formula; space group; system; method; remark; result
gaseous (3-dimethylaminopropyl)dimethylindium (InMe2(dmp)); -; "C atom (bonded to 3 H and In; one of 2 alike), molecule in vacuo"; r²SCAN ΔSCF on r²SCAN+rVV10 geometries; its lab check passed, but lacked some of these elements; "core-level C 1s binding energy (from the vacuum level, calibrated to one measured line) 288.73 eV; core-level C 1s binding-energy shift (relative to C bonded to 4 H in gaseous CH4) -2.11 eV; initial-state part of the C 1s shift (relative to C bonded to 4 H in gaseous CH4) -0.65 eV; final-state (screening) part of the C 1s shift (relative to C bonded to 4 H in gaseous CH4) -1.46 eV"
non-crystalline In-Ga oxide of metal composition In:Ga = 1:2; -; "O atom (neighbours Ga at 1.97 Å (which has 4 O), Ga at 2.02 Å (5 O), In at 2.17 Å (6 O), Ga at 2.24 Å (4 O); 2.66 Å from the defect) at an O vacancy (charge +1; the missing O was bonded to 3 Ga; nearest metals Ga at 1.6 Å, Ga at 1.9 Å, Ga at 2.2 Å, In at 3.2 Å and Ga at 3.7 Å)"; HSE06 on r²SCAN geometries; "a learned potential made the glass; this form is never the stable one in HSE06"; "net s spin on the atom (in its PAW sphere) 0.013 electrons; net p spin on the atom (in its PAW sphere) 0.100 electrons"
the intermediate in the aqueous oxidation of the Si-Si bond of Si(SiH3)(OH)2-SiH3 (a cluster model of silicon) by H2O2 with H3O⁺; -; "3 further explicit waters, etchant at 1 mol/L, its parts already together, multistep oxidation; at this point: adduct"; B3LYP-D4/C-PCM; -; Si-Si distance (bond to the leaving group) 2.346 Å
Σ25 (710)[001] symmetric tilt grain boundary in fcc Rh; -; -; r²SCAN + Landauer transport; this method missed its lab check; "specific resistance 0.262 fΩ m²; mean electron reflection probability 38.4 %; Landauer conductance per area 1.467 ×10¹⁵ S/m²"
dimerized Si(100) slab (2×1 reconstruction, one terminal H per dimer atom); -; "band of the antisymmetric Al-C stretch of CH3 bonded to Al (mixed with the rock of CH3 bonded to Al; one mode per cell) at the reacting site after the step Si-H* + AlMe3 → Si-AlMe2* + CH4, simulation cell of 1.2 nm²"; rev-vdW-DF2; "not checked against measurements; the product may have lower forms"; infrared intensity (per cell, field normal to the surface) 0.1 km/mol
titanium nitride (TiN); Fm-3m; Ti-site Pd at the energy barrier top for 1/2[1-10] shear on (110); r2SCAN; "not checked against measurements; a lower structure may be missing"; "segregation energy (on the site nearest the fault plane, negative if bound) -1.654 eV; segregation energy (on the lowest site near the fault, negative if bound) -1.664 eV"
hydroxylated monoclinic ZrO2(-111), with 4.5 bridging OH per nm², carrying the product of O-H* + Ru(EtCp)2 → O-Ru(EtCp)* + EtCpH; -; reaction Ru(EtCp)* + H2 → RuH* + EtCpH, lateral cell area 1.33 nm², under 10 Pa of gas; transition-state theory on optB88-vdW//r²SCAN+rVV10; "not checked against measurements; the precursor's own reaction is doubtful"; "Arrhenius activation energy of desorption of the gaseous product (250 °C) 2.63 eV; log10 of the rate constant of desorption of the gaseous product in s⁻¹ (250 °C) -6.3"
Pca2₁ Hf0.5Zr0.5O2 with 6.25% Ca on cation sites, compensated by vacancies on 3.12% of O sites; -; fully relaxed (zero stress), one Hf15Zr15Ca2O62 SQS realization, single ferroelectric domain, Voigt axes 1 ∥ long lattice vector and 3 ∥ P counted from fluorite; HSE06; not checked against measurements; "piezoelectric constant d33 -1.0 pm/V; piezoelectric constant d31 -2.3 pm/V; piezoelectric constant d32 -2.7 pm/V; piezoelectric constant d15 -3.2 pm/V; piezoelectric constant d24 6.0 pm/V; piezoelectric constant d33,f of a clamped film (along c) -2.48 pm/V"
hafnium disilicide (HfSi2); Cmcm; Si-rich by 0.2 at.%; r²SCAN + dilute-defect thermodynamics; "this method missed its lab check on diffusion in compounds; a lower path may exist"; "effective activation energy at 300 °C of diffusion by the Hf vacancy, formation plus migration (along c) 5.54 eV; effective activation energy at 300 °C of diffusion by the Si antisite-vacancy pair, formation plus migration (along c) 4.37 eV; effective activation energy at 300 °C of diffusion by the divacancy, formation plus migration (along c) 3.56 eV; effective activation energy at 300 °C of diffusion by the Hf interstitial, formation plus migration (along c) 8.26 eV"
Si2Cl6 on clean RuAl(110); -; molecularly adsorbed at 1.00 per nm²; rev-vdW-DF2; "the same calculation in r2SCAN+rVV10 missed its lab check; at best metastable, as a reacted form is lower in r2SCAN+rVV10"; adsorption energy (negative if bound) -1.30 eV
monoclinic HfO2; P21/c; interstitial Co, net spin 0 μB at charge -1 and 1 μB at charge -2; r2SCAN; "a lower electronic state was found; one charge is never the lowest (negative U); one charge would lose its carrier to a band; such energies were too low in their lab check"; vertical photoionization energy (electron release from charge -2) 2.83 eV
N in place of O at the 180° domain wall on (010) in polar orthorhombic (Pca21) HfO2; -; with the tetragonal pattern reversed and the polar layers in register, which is locally Pbca, at +1% biaxial strain across the polar axis, charge -1, defect at (0.25, 0.25, 0.25) of the non-polar parent's cell, 4-fold O site, one defect per 53 Å² of wall, wall moving with oxygen crossing the cation plane; PBEsol on r²SCAN+rVV10 geometries; "not checked against measurements; uncorrected for its images' field, which can attract the wall"; "barrier for the wall to step through the defect (easier direction) 0.863 eV; barrier for the wall to step through the defect (harder direction) 0.871 eV; highest overall climb for the wall to pass the defect (easier direction) 0.925 eV; highest overall climb for the wall to pass the defect (harder direction) 0.936 eV"
β-Si3N4; P63/m; B on Si's site next to O on N's site, charge -1, spin 1/2, on the N site with 3 Si at a mean 1.74 Å, about C1 symmetry, nucleus: Si with 4 N at 1.70 to 1.76 Å, 3.1 Å from the atom with the most spin; r²SCAN on HSE06 geometries; "this charge is never the stable one; the isotropic part lacks core polarization"; "isotropic ²⁹Si hyperfine coupling a -140 MHz; axial ²⁹Si hyperfine coupling b (A∥ = a + 2b) -5.71 MHz"
wurtzite zinc oxide; -; As on the Zn site, q = +1, n_def = 1 × 10²⁰ cm⁻³, no scattering by free carriers; PBEsol (partly with r²SCAN force constants) + T-matrix and Boltzmann transport; "the same calculation in r2SCAN missed its lab check on dopants that give free carriers; the longest shear waves are probably too slow; rough, as an atom is too loosely held to be harmonic; rough, as it relaxed to another structure than r2SCAN's; that move may be an artifact of one k-point"; "mean phonon-defect scattering rate from the mass change alone (0.5 THz) 0.00027 ns⁻¹; mean phonon-defect scattering rate from the mass change alone (1 THz) 0.0043 ns⁻¹"
*SiClOCH3 → *SiOCH3 + *Cl on TaSi2(10-12) (Si-terminated); -; -; optB88-vdW//rev-vdW-DF2; not checked against measurements; reaction energy (each species adsorbed separately) -0.37 eV
Ta2/MoS2 monolayer, freestanding, with 1 in 16 top S atoms vacant; -; minimum-energy piled-up or vertical arrangement; r²SCAN+rVV10; -; "shortest Ta-Ta distance within the cluster 2.39 Å; shortest distance to a surface S atom 2.31 Å; net Bader charge on the cluster 1.21 e; net Hirshfeld spin moment on the cluster 1.8 μB; adhesion energy against the free cluster frozen in this shape (positive if bound) 3.41 eV"
hydroxylated α-Al2O3(0001), with 15.3 bridging OH per nm²; -; "Cl atom (in Cl2Hf; bonded to Hf) of the adsorbed product of the step O-H* + O-HfCl3* → (O)2HfCl2* + HCl (earlier: HfCl4 binds at O-H and loses Cl as HCl), coverage 0.73 per nm²"; r²SCAN on r²SCAN+rVV10 geometries; the product may have lower forms; "Bader charge of Cl (ground state) -0.70 e; Bader charge of Cl (with the core hole, counting its charge) 0.07 e; adsorbate's gain of Bader electrons with the core hole (which overstates the charge transfer) 0.23"
Cl substituting for Si at the coincidence interface of B20 CoSi(001) with Ta-terminated WC-type TaN(0001); -; 1 solute per 1.54 nm², 8:21 surface unit cell match, twist angle 0°, TaN strain -0.5% and -1.5%; PBEsol; "not checked against measurements; an idealized interface, with no sites tried inside the TaN; the interface was relaxed in a higher electronic state"; segregation energy from a substitutional site in bulk CoSi (negative if bound) (most stable site) -2.02 eV
gadolinium-doped wurtzite AlN (33.3% of cation sites); -; fully relaxed, one Al32Gd16N48 SQS, uniform switching through the layered hexagonal (P6_3/mmc) structure; r2SCAN; -; spontaneous polarization (half the charge switched along c) 108.0 μC/cm²
the reaction Mo(Cp)* → Mo* + (Cp)* on Mo(111); -; -; harmonic transition-state theory on optB88-vdW//rev-vdW-DF2; "the same calculation in rev-vdW-DF2 missed its lab check on barriers; DFT didn't follow the whole path"; "log10 of the forward rate constant in s⁻¹ (200 °C) 0.7; log10 of the forward rate constant in s⁻¹ (300 °C) 2.7; log10 of the forward rate constant in s⁻¹ (400 °C) 4.2; log10 of the backward rate constant in s⁻¹ (300 °C, per site at unit coverages) 6.8"
electron-induced dipolar dissociation of gaseous C2F5I into I⁻ and C2F5⁺; -; parent molecule: pentafluoroiodoethane; r²SCAN-D4//ωB97X-D3(BJ); not checked against measurements; thermochemical threshold energy at 0 K 8.41 eV
clean GaAs(110) surface; -; C atom (bonded to 3 H and C) of intact adsorbed acetic acid, surface coverage 0.74 nm⁻²; PBEsol ΔSCF on r²SCAN+rVV10 geometries; its lab check passed, but had no case like this; core-level C 1s binding energy (from the vacuum level of the adsorbate-free surface, calibrated to one measured line) 290.74 eV
gaseous SiMe3(NH2); -; name: aminotrimethylsilane; B2GP-PLYP-D3(BJ)//ωB97X-D3(BJ); not checked against measurements; "vertical ionization energy 9.30 eV; adiabatic ionization energy 8.77 eV"
gas-phase reaction MoCpEt(CO)3 + H2 → MoCpH(CO)3 + C2H6; -; -; CCSD(T)//PBE0-D3(BJ); "not checked against measurements; oxidative addition wasn't searched"; activation enthalpy at 298 K (one step, from separated reactants) 198.2 kJ/mol
interstitial O in a stack of a-SiO2 between Ru(0001) electrodes, O-enriched by 1.1 per nm²; -; 5.8 Å off the electrode's outermost plane at interface 1, located in a-SiO2, 10.5×10¹³ per cm²; r2SCAN; one site in one model; "charge state at the electrode's Fermi level -1 e; number of Bader electrons that the electrode gains from the defect -0.53; Bader charge of the O atom -0.90 e; length of the O atom's shortest bond, to Si 1.65 Å"
MoOBr3* dissociation to MoBr3* and O* on the Mo/N termination of β-Mo2N(001); -; -; harmonic transition-state theory on optB88-vdW//rev-vdW-DF2; "the same calculation in rev-vdW-DF2 missed its lab check on barriers; a much lower path may exist; a reactant or product has no intact minimum"; "log10 of the forward rate constant in s⁻¹ (200 °C) -0.7; log10 of the forward rate constant in s⁻¹ (300 °C) 1.8; log10 of the forward rate constant in s⁻¹ (400 °C) 3.5"
zinc-blende silicon carbide; -; O on the C site, charge state +2, free-carrier scattering neglected; r²SCAN + T-matrix and Boltzmann transport; "this method missed its lab check on dopants that give free carriers; the defect's scattering is probably a little low; may not be converged in the phonon mesh"; "lattice thermal conductivity at 300 K (1e17 defects/cm³) 504 W/(m K); lattice thermal conductivity at 300 K (1e18 defects/cm³) 497 W/(m K); lattice thermal conductivity at 300 K (1e19 defects/cm³) 446 W/(m K); lattice thermal conductivity at 300 K (1e20 defects/cm³) 294 W/(m K); lattice thermal conductivity at 300 K (1e21 defects/cm³) 141 W/(m K)"
a parallel bilayer of WSe2 sliding from AbA BcB to AbA CaC stacking; -; under a vertical pressure of 1 GPa, sites lettered from the bottom, anions in capitals; r²SCAN+rVV10; not checked against measurements; "energy of a shear domain wall (Frenkel-Kontorova model) 1.074 eV/nm; energy of a tensile domain wall (Frenkel-Kontorova model) 1.693 eV/nm; width of a tensile domain wall (Frenkel-Kontorova model) 5.90 nm"
AlRe2; I4/mmm; Al vacancy; PBEsol + transition-state theory with r²SCAN vibrations; the same calculation in r2SCAN missed its lab check on diffusion in compounds; log10 of the defect's own diffusion coefficient in cm²/s at 300 °C (in the basal plane) -29.1
Al3Pd2; P-3m1; O interstitial; r2SCAN; not checked against measurements; "formation energy relative to that of O's most stable site (extreme Pd-rich limit, where a native defect costs no energy) 0.36 eV; formation energy relative to that of O's most stable site (extreme Al-rich limit, where a native defect costs no energy) 1.41 eV; formation energy relative to that of O's most stable site (chemical potentials midway between their two extremes) 0.88 eV"
the reaction CH3C(CH)CH* → CH3C(C)CH* + H* on Al/Sc-terminated Al3Sc(111); -; -; harmonic transition-state theory on r²SCAN+rVV10//rev-vdW-DF2; the same calculation in rev-vdW-DF2 missed its lab check on barriers; "log10 of the forward rate constant in s⁻¹ (200 °C) -1.7; log10 of the forward rate constant in s⁻¹ (300 °C) 1.0; log10 of the forward rate constant in s⁻¹ (400 °C) 2.8; log10 of the backward rate constant in s⁻¹ (300 °C, per site at unit coverages) 4.1"
amorphous oxide with a metal composition of In:Ga:Zn = 2:2:1; -; Ga atom (bonded to 5 O at 1.84 to 2.11 Å), sample 5, generated by quenching, no defect introduced; r2SCAN; "such values missed their lab check; a learned potential made the glass; the sign means little, as η is near 1"; "quadrupole coupling C_Q of ⁷¹Ga 27.4 MHz; field-gradient asymmetry η 0.98"